First-principles data

Compound & Functional & Remark & Calculated optical gap E$_{opt}$ from Tauc extrapolation [eV] \\
\hline
As$_{0.2}$Sb$_{0.38}$Te$_{0.42}$ glass & r2SCAN with HSE06's shift & a learned potential made the glass; this method failed a lab check: Tauc gap, between like materials & 0.609 \\